- cubic BAs (F-43m), Ti on B's site, net spin 0 μB at charge +1 and 1 μB at charge 0, in a metastable form at charge +1: HISS (remark: such barriers missed their lab check, and real ones can be far lower) classical capture barrier from the configuration-coordinate curves (hole capture at charge 0) 0.28 eV, Marcus capture barrier (hole capture at charge 0) 0.27 eV
- alpha-quartz SiO2 (P3221), S on O's site next to Zr on Si's site, charge +3, spin 1/2, about C1 symmetry, nucleus: O with 2 Si at 1.59 to 1.64 Å, 3.88 Å from the atom with the most spin: hybrid DFT (HSE06) principal ¹⁷O hyperfine value (smallest in size) -2.43 MHz, principal ¹⁷O hyperfine value (middle in size) -2.53 MHz, principal ¹⁷O hyperfine value (largest in size) -4.61 MHz, core-polarization part of the isotropic ¹⁷O hyperfine coupling 0.38 MHz
- initially clean Si(111)-(2×2) adatom–rest-atom surface after adsorption of 2.6 F atoms per nm², 1.53 nm² slab cell: r2SCAN+rVV10 (remark: a rebuilt layer, which a real surface needn't reach; from a provisional projection) mean F-Si ICOHP (added F bonded to 1 Si) -7.94 eV, mean F-Si bond order ICOBI (added F bonded to 1 Si) 0.65
- the reaction Sc(CH3)Cp2* + H* → ScCp2* + CH4* on Al/Sc-terminated Al3Sc(111): harmonic transition-state theory on r2SCAN+rVV10//rev-vdW-DF2 (remark: the same calculation in rev-vdW-DF2 missed its lab check on barriers; an adsorbate's ring lies on the surface, and has nearly left its metal; the barrier may be far too high, as the path may not begin at the reactant's lowest pose) log10 of the forward rate constant in s⁻¹ (200 °C, per site at unit coverages) -1.5, log10 of the forward rate constant in s⁻¹ (300 °C, per site at unit coverages) 1.3, log10 of the forward rate constant in s⁻¹ (400 °C, per site at unit coverages) 3.2
- one Ca atom on free-standing monolayer 1T-HfS2 with two S vacancies, one in each face and as close as they can be: RPBE on r2SCAN+rVV10 geometries (remark: the same calculation in r2SCAN+rVV10 missed its lab check) binding energy (at its deepest site, against the free atom, positive if bound) 2.57 eV, energy relative to the free atom (at the transition state for passing through) -0.68 eV, energy relative to an adatom on the pristine sheet (at its deepest site) 0.41 eV, energy relative to an adatom on the pristine sheet (at the transition state for passing through) 2.29 eV
- amorphous mixed oxide of indium, gallium and zinc in the atomic proportions 2:1:3, In atom (with a share of the trapped electrons; neighbours O at 2.17, 2.24, 2.27, 2.28 and 2.42 Å; nearest metal Zn at 2.87 Å; 4.22 Å from the defect) at interstitial H (charge -1; as a hydroxyl; nearest metals Zn at 2.3 Å, Zn at 2.4 Å, Ga at 2.7 Å, Zn at 2.9 Å and Ga at 3.0 Å): DFT (r2SCAN) (remark: such values missed their lab check, which had only other elements; a learned potential made the glass; it may ionize in a larger cell; metals trap two of the electrons, and in HSE06 such forms are almost never as stable as charge +1) quadrupole coupling C_Q of ¹¹⁵In 188 MHz, field-gradient asymmetry η 0.75
- Si–N scission of a water-solvated silicon nitride cluster (SiF<sub>3</sub>-N(SiH<sub>3</sub>)<sub>2</sub>) by H<sub>3</sub>PO<sub>4</sub> in combination with the H<sub>3</sub>O⁺ cation, associative route in 1 M pre-associated etchant with 3 extra explicit solvent waters: LC-ωPBE-D3(BJ)/SMD//B3LYP-D4 (remark: this method missed its lab check) Gibbs energy of the product complex relative to the separated reactants (25 °C) -2.3 kJ/mol
- LaCl<sub>3</sub> surface with (10-10) orientation, ligand transfer Cl* + Sn(acac)2 → acac* + SnCl(acac), which hands acac to a top La atom (originally bonded to 8 Cl), 1.96 nm² slab cell: transition-state theory on ωB97M-V//r2SCAN+rVV10 (remark: r2SCAN+rVV10 missed its lab check on barriers; the products lie above the transition state) log10 of the rate constant of crossing the barrier in s⁻¹ (from an intermediate, 150 °C) 8.9, log10 of the rate constant of crossing the barrier in s⁻¹ (from an intermediate, 250 °C) 9.6, log10 of the rate constant of crossing the barrier in s⁻¹ (from an intermediate, 350 °C) 10.1
- cubic Y2O3 (Ia-3), interstitial H next to interstitial H, charge +1, spin 1/2, about C1 symmetry, nucleus: O with 4 Y at 2.21 to 2.33 Å, 2.55 Å from the atom with the most spin: PBEsol on HSE06 geometries (remark: this charge is never the stable one) isotropic ¹⁷O hyperfine coupling a -8.49 MHz, axial ¹⁷O hyperfine coupling b (A∥ = a + 2b) -9.26 MHz, quadrupole coupling eQVzz/h of ¹⁷O -0.79 MHz, net spin on the atom (in its Voronoi cell) 0.058 electrons
- Zn atom occupying an Nb site in amorphous Ni<sub>60</sub>Nb<sub>40</sub>, site-averaged: RPBE on r2SCAN geometries (remark: not checked against measurements; a learned potential made the glass; only 2 sites gave a value; sites were chosen for an easy hop of the host's atom) binding energy to a neighbouring Nb vacancy (positive if they attract) -0.07 eV, barrier to hop into a neighbouring Nb vacancy 0.43 eV
- amorphous InGaO_x (In/Ga = 1/2), Ga atom (bonded to 4 O at 1.78 to 1.84 Å), defect-free, melt-quenched sample 7: LAK on r2SCAN geometries (remark: such values missed their lab check; a learned potential made the glass) quadrupole coupling C_Q of ⁷¹Ga 9.9 MHz
- a single Fe adatom on hydroxylated monoclinic HfO2(-111), with 2.3 terminal OH and 2.3 bridging OH per nm², unreacted with the surface: rev-vdW-DF2 (remark: the same calculation in r2SCAN+rVV10 missed its lab check) binding energy against the free atom (positive if bound) 1.81 eV
- β-Si<sub>3</sub>N<sub>4</sub>(0001) with surface Si-H and NH densities of 6.0 and 6.0 nm⁻², etch step (*N)2(*NH)SiH + HF(g) + NH3(g) → (*N)2(*NH)SiF + H2(g) + NH3(g) (HF replacing H, with NH3 as the proton's relay), A<sub>cell</sub> = 1.50 nm²: HSE06-D3(BJ)//r2SCAN+rVV10 (remark: the saddle covers only part of the step) computed gap of the thin slab with its surface states (at the transition state) 4.32 eV
- reaction of the OH⁻ anion with Ge(OH)<sub>3</sub>–OGe(OH)<sub>3</sub> (model compound for GeO<sub>2</sub>) that cleaves the Ge–O linkage in water, associative pathway, 2 additional explicit waters, etchant concentration 1 mol/L: ωB97M-V/C-PCM//B3LYP-D4 (remark: this method missed its lab check) Gibbs energy of the reactant complex relative to the separated reactants (25 °C) -48.5 kJ/mol, Gibbs energy of the first transition state relative to the separated reactants (Ge-O forms and H transfer, 25 °C) -28.1 kJ/mol, Gibbs energy of the intermediate relative to the separated reactants (adduct, 25 °C) -62.2 kJ/mol, Gibbs energy of the second transition state relative to the separated reactants (Ge-O breaks, 25 °C) -28.8 kJ/mol, Gibbs energy of the product complex relative to the separated reactants (25 °C) -41.4 kJ/mol
- Zn<sub>2</sub>SiO<sub>4</sub> glass, reaction Zn-O + HCl → Zn-Cl + H-O of one molecule with one Zn-O bond, one representative bond of length 1.87 Å between the attacked Zn (bound to 4 O) and the departing O (bound to 1 Si and 2 Zn, at 111° and 127° to the bond): r2SCAN+rVV10 (remark: a learned potential made the glass) computed gap of the cell at Γ (before the molecule comes) 2.74 eV
- I loss from adsorbed AlI<sub>3</sub> to give AlI<sub>2</sub>* and I* on the Al/Ir termination of IrAl(110) after preadsorption of 2.9 PF<sub>3</sub>/nm², slab cell with a surface area of 1.02 nm²: harmonic transition-state theory on optB88-vdW//rev-vdW-DF2 (remark: the same calculation in rev-vdW-DF2 missed its lab check on clean surfaces' barriers; the saddle has no imaginary mode on a rigid slab; the layer rearranges into a higher form than its reference, and a lower one may exist; may be too fast, as any rise to the separated fragments isn't counted) log10 of the reaction probability per collision from the gas (300 °C, if the layer doesn't block it) 0.0
- TaC (Fm-3m, #225), self-supporting film (orientation (100), thickness 0.22 nm), thickness of 1 atomic plane: PBEsol on rescaled r2SCAN geometries (remark: not checked against measurements) excess energy over the bulk crystal (0 K) 1.701 eV/atom, excess energy per nominal surface area (0 K) 2.76 J/m²
- amorphous In-Zn oxide (In:Zn = 1:5), Zn atom (bonded to 4 O; 3.31 Å from the defect) at interstitial H (charge -1; as H on metal; nearest metals Zn at 1.6 Å, Zn at 1.8 Å, Zn at 2.2 Å, Zn at 3.3 Å and Zn at 3.3 Å): DFT (r2SCAN) (remark: such values missed their lab check; a learned potential made the glass; usually not the lowest form at this charge; includes a lasting rearrangement of the glass) quadrupole coupling C_Q of ⁶⁷Zn -26.5 MHz, field-gradient asymmetry η 0.62
- GaAs, Si atom occupying a Ga lattice site paired with an O atom occupying an As lattice site (Si<sub>Ga</sub>–O<sub>As</sub>), -1 charge state, S = 1/2, symmetry close to Cs: DD-PBE0 on HSE06 geometries (remark: this charge is never the stable one) net spin on all the As atoms 0.41 electrons, net spin on all the Ga atoms 0.57 electrons, net spin on all the O atoms 0.03 electrons, net spin on all the Si atoms 0.00 electrons
- AlN (P6<sub>3</sub>mc, #186), (10-10) cleavage through a layer of substitutional C on Al sites, wurtzite, 1.62 C atoms/nm² (1 per 4 primitive surface cells), charge-neutral supercell, cleaved across an interlayer spacing of 1.79 Å, both faces terminated by Al and N: DFT (r2SCAN) (remark: on a k-mesh that may miss the band edges) computed band gap (at a rigid opening of 2.2 Å) 1.19 eV
- amorphous GaZnO_x (Ga/Zn = 1/1), Ga atom (bonded to 5 O; 3.71 Å from the defect) at an O vacancy (charge +2; the missing O was bonded to 2 Ga and 1 Zn; nearest metals Zn at 2.1 Å, Ga at 2.1 Å, Ga at 2.5 Å, Ga at 3.1 Å and Ga at 3.7 Å): LAK on r2SCAN geometries (remark: such values missed their lab check; a learned potential made the glass; includes a lasting rearrangement of the glass) quadrupole coupling C_Q of ⁷¹Ga -7.5 MHz
- Si<sub>4</sub>O<sub>5</sub>N<sub>2</sub>/Si(001) stack, O atom (bonded to 2 Si at 1.66 Å with an angle of 175°; 1.5 Å from the defect's centre; 2.6 Å into the amorphous Si4O5N2 from the interface) at an O vacancy with added F (charge -1; 2.1 Å into the amorphous Si4O5N2 from the interface) in a stack: hybrid DFT (HSE06) (remark: one small model of the interface) intrinsic-atomic-orbital (IAO) charge of O (ground state) -0.89 e
- c-BN, Ni interstitial defect (Ni<sub>i</sub>), at the global minimum of its migration energy profile: hybrid DFT (HSE06) (remark: not checked against measurements) relaxation volume (charge 0) 15.1 Å³
- gas-phase dissociative ionization e⁻ + SiH2(SMe) → SiH2 + SMe⁺ (rearranged) + 2 e⁻: PBE0-D3(BJ)//ωB97X-D3(BJ) (remark: not checked against measurements) thermochemical threshold energy at 0 K 10.92 eV